Simulation summary

With binary-encounter-Bethe (BEB) theory on G0W0 levels//ωB97X-D3(BJ), we obtain for gaseous V(O)Et3 (name: triethyloxovanadium) (remark: not checked against measurements) a σ_ion (total, electron impact, 10 eV) of 0.117 Å², a σ_ion (total, electron impact, 12 eV) of 0.819 Å², a σ_ion (total, electron impact, 15 eV) of 3.19 Å², a σ_ion (total, electron impact, 20 eV) of 8.55 Å², a σ_ion (total, electron impact, 30 eV) of 16.3 Å² and a σ_ion (total, electron impact, 50 eV) of 22.6 Å².

With binary-encounter-Bethe (BEB) theory on G0W0 levels//ωB97X-D3(BJ), we obtain for gaseous SiMe3(CH2Ph) (name: (benzyl)trimethylsilane) (remark: not checked against measurements) a σ_ion (total, electron impact, 10 eV) of 0.474 Å², a σ_ion (total, electron impact, 12 eV) of 1.62 Å², a σ_ion (total, electron impact, 15 eV) of 4.85 Å², a σ_ion (total, electron impact, 20 eV) of 11.9 Å², a σ_ion (total, electron impact, 30 eV) of 21.7 Å² and a σ_ion (total, electron impact, 50 eV) of 29.2 Å².

With binary-encounter-Bethe (BEB) theory on G0W0 levels//ωB97X-D3(BJ), we obtain for gaseous ZrCl3(OPh) (name: trichloro(phenoxo)zirconium) (remark: not checked against measurements) a σ_ion (total, electron impact, 10 eV) of 0.187 Å², a σ_ion (total, electron impact, 12 eV) of 0.864 Å², a σ_ion (total, electron impact, 15 eV) of 4.27 Å², a σ_ion (total, electron impact, 20 eV) of 10.9 Å², a σ_ion (total, electron impact, 30 eV) of 20.1 Å² and a σ_ion (total, electron impact, 50 eV) of 27.6 Å².

Calculations on gaseous Sc(tBu)Cl2 (name: (tert-butyl)dichloroscandium) with binary-encounter-Bethe (BEB) theory on G0W0 levels//ωB97X-D3(BJ) (remark: not checked against measurements) yield a σ_ion (total, electron impact, 10 eV) of 0.229 Å², a σ_ion (total, electron impact, 12 eV) of 0.782 Å², a σ_ion (total, electron impact, 15 eV) of 3.60 Å², a σ_ion (total, electron impact, 20 eV) of 8.87 Å², a σ_ion (total, electron impact, 30 eV) of 16.0 Å² and a σ_ion (total, electron impact, 50 eV) of 21.5 Å².

With binary-encounter-Bethe (BEB) theory on G0W0 levels//ωB97X-D3(BJ), we obtain for gaseous Ni(MeCp)(OH) (name: hydroxo(methylcyclopentadienyl)nickel) (remark: not checked against measurements) a σ_ion (total, electron impact, 10 eV) of 0.323 Å², a σ_ion (total, electron impact, 12 eV) of 1.14 Å², a σ_ion (total, electron impact, 15 eV) of 2.91 Å², a σ_ion (total, electron impact, 20 eV) of 6.74 Å², a σ_ion (total, electron impact, 30 eV) of 12.6 Å² and a σ_ion (total, electron impact, 50 eV) of 17.9 Å².

Calculations on gaseous VCl3(NHMe) (name: trichloro(methylamido)vanadium) with binary-encounter-Bethe (BEB) theory on G0W0 levels//ωB97X-D3(BJ) (remark: not checked against measurements) yield a σ_ion (total, electron impact, 10 eV) of 0.0224 Å², a σ_ion (total, electron impact, 12 eV) of 0.361 Å², a σ_ion (total, electron impact, 15 eV) of 2.77 Å², a σ_ion (total, electron impact, 20 eV) of 7.25 Å², a σ_ion (total, electron impact, 30 eV) of 13.3 Å² and a σ_ion (total, electron impact, 50 eV) of 18.2 Å².

Calculations on gaseous RhO2 (name: rhodium dioxide) with binary-encounter-Bethe (BEB) theory on G0W0 levels//ωB97X-D3(BJ) (remark: not checked against measurements) yield a σ_ion (total, electron impact, 10 eV) of 0.00328 Å², a σ_ion (total, electron impact, 12 eV) of 0.145 Å², a σ_ion (total, electron impact, 15 eV) of 0.914 Å², a σ_ion (total, electron impact, 20 eV) of 2.59 Å², a σ_ion (total, electron impact, 30 eV) of 4.99 Å² and a σ_ion (total, electron impact, 50 eV) of 7.22 Å².

Calculations on gaseous BeBr (name: beryllium monobromide) with binary-encounter-Bethe (BEB) theory on G0W0 levels//ωB97X-D3(BJ) (remark: not checked against measurements) yield a σ_ion (total, electron impact, 10 eV) of 0.172 Å², a σ_ion (total, electron impact, 12 eV) of 0.589 Å², a σ_ion (total, electron impact, 15 eV) of 1.83 Å², a σ_ion (total, electron impact, 20 eV) of 3.56 Å², a σ_ion (total, electron impact, 30 eV) of 5.44 Å² and a σ_ion (total, electron impact, 50 eV) of 6.49 Å².

With binary-encounter-Bethe (BEB) theory on G0W0 levels//ωB97X-D3(BJ), we obtain for gaseous TiMe4 (name: tetramethyltitanium) (remark: not checked against measurements) a σ_ion (total, electron impact, 10 eV) of 0.116 Å², a σ_ion (total, electron impact, 12 eV) of 1.02 Å², a σ_ion (total, electron impact, 15 eV) of 3.04 Å², a σ_ion (total, electron impact, 20 eV) of 7.30 Å², a σ_ion (total, electron impact, 30 eV) of 13.0 Å² and a σ_ion (total, electron impact, 50 eV) of 17.2 Å².

Calculations on gaseous NiO (name: nickel monoxide) with binary-encounter-Bethe (BEB) theory on Hartree-Fock orbitals with an ωB97M-V threshold (remark: not checked against measurements; its ionization threshold is unsure) yield a σ_ion (total, electron impact, 10 eV) of 0.0573 Å², a σ_ion (total, electron impact, 12 eV) of 0.532 Å², a σ_ion (total, electron impact, 15 eV) of 1.29 Å², a σ_ion (total, electron impact, 20 eV) of 2.32 Å², a σ_ion (total, electron impact, 30 eV) of 3.72 Å² and a σ_ion (total, electron impact, 50 eV) of 4.99 Å².

With binary-encounter-Bethe (BEB) theory on G0W0 levels//ωB97X-D3(BJ), we obtain for gaseous YI2(OH) (name: hydroxodiiodoyttrium) (remark: not checked against measurements) a σ_ion (total, electron impact, 10 eV) of 0.167 Å², a σ_ion (total, electron impact, 12 eV) of 2.41 Å², a σ_ion (total, electron impact, 15 eV) of 5.96 Å², a σ_ion (total, electron impact, 20 eV) of 10.3 Å², a σ_ion (total, electron impact, 30 eV) of 15.1 Å² and a σ_ion (total, electron impact, 50 eV) of 17.8 Å².

With binary-encounter-Bethe (BEB) theory on G0W0 levels//ωB97X-D3(BJ), we obtain for gaseous PCl2(NEt2) (name: dichloro(diethylamino)phosphine) (remark: not checked against measurements) a σ_ion (total, electron impact, 10 eV) of 0.105 Å², a σ_ion (total, electron impact, 12 eV) of 0.826 Å², a σ_ion (total, electron impact, 15 eV) of 3.36 Å², a σ_ion (total, electron impact, 20 eV) of 8.93 Å², a σ_ion (total, electron impact, 30 eV) of 16.8 Å² and a σ_ion (total, electron impact, 50 eV) of 23.1 Å².